First-principles data

Task: estimate the SevenNet-0 (machine-learned potential) result for ZrRuFeSi in F-43m.
Answer: formation energy -0.6 eV/atom

Task: estimate the PBEsol result for HgSSe3Zn3 in No. 156 (remark: without LO-TO splitting).
Answer: highest zone-center phonon frequency 310 cm-1